First-principles data

1. rhombohedral Pt3NiAl4 (#146), -0.5% biaxial strain in the (0001) plane: DFT (PBEsol) minimum optical phonon frequency ω_min at the Γ point (imaginary modes negative) 102.0 cm^-1
2. tetragonal ordered Si0.5Ge0.25Sn0.25 (#115): DFT (r2SCAN) minimum optical phonon frequency ω_min at the Γ point (imaginary modes negative) 86.10 cm^-1
3. monoclinic sodium hydroxide (#11), +3% uniaxial strain along [010], other dimensions held: PET-OMAD-S (machine-learned potential) minimum optical phonon frequency ω_min at the Γ point (imaginary modes negative) 49.06 cm^-1
4. NaCl-type gallium nitride, -4.5% biaxial strain in the (001) plane: PBE+D2 minimum optical phonon frequency ω_min at the Γ point (imaginary modes negative) -247.7 cm^-1
5. tetragonal CoNiSi4 (#123), +2% biaxial strain in the (001) plane: PET-MAD-S 1.6 (machine-learned potential) minimum optical phonon frequency ω_min at the Γ point (imaginary modes negative) 185.8 cm^-1
6. 3R-MoSSe (#160): MACE-MPA-0+D3(BJ) (machine-learned potential) minimum optical phonon frequency ω_min at the Γ point (imaginary modes negative) 196.3 cm^-1
7. rhombohedral ordered InTe0.5Se0.5 (#160): PBE+D4 minimum optical phonon frequency ω_min at the Γ point (imaginary modes negative) 35.42 cm^-1
8. rhombohedral ordered Ta0.25Nb0.75C (#166): MACE-MPA-0 (machine-learned potential) minimum optical phonon frequency ω_min at the Γ point (imaginary modes negative) 93.43 cm^-1
9. rhombohedral ordered Cd0.5Hg0.5S0.5Te0.5 (#160): DFT-LDA minimum optical phonon frequency ω_min at the Γ point (imaginary modes negative) 19.10 cm^-1
10. tetragonal CSi3 (#115): MACE-MPA-0 (machine-learned potential) (remark: doubtful: it relaxed to a cell whose proportions differ from the given one's by over 8%) minimum optical phonon frequency ω_min at the Γ point (imaginary modes negative) 187.4 cm^-1
11. monoclinic ordered In0.75Ga0.25P0.75Sb0.25 (#6): DFT (PBEsol) minimum optical phonon frequency ω_min at the Γ point (imaginary modes negative) 30.42 cm^-1
12. InBN2 (R3m): DFT (PBEsol) minimum optical phonon frequency ω_min at the Γ point (imaginary modes negative) 159.4 cm^-1
13. tetragonal ordered Mg0.5Cd0.5Te (#115): SevenNet-l3i5 (machine-learned potential) minimum optical phonon frequency ω_min at the Γ point (imaginary modes negative) 36.69 cm^-1
14. trigonal ZrTi2N3 (#164), at 5 GPa: DFT (PBEsol) minimum optical phonon frequency ω_min at the Γ point (imaginary modes negative) 178.2 cm^-1
15. trigonal ZrTiMoN3 (#156): PET-OMat-S (machine-learned potential) minimum optical phonon frequency ω_min at the Γ point (imaginary modes negative) 123.4 cm^-1
16. monoclinic Ga2GeSiO7 (#8): MACE-MPA-0 (machine-learned potential) minimum optical phonon frequency ω_min at the Γ point (imaginary modes negative) -34.38 cm^-1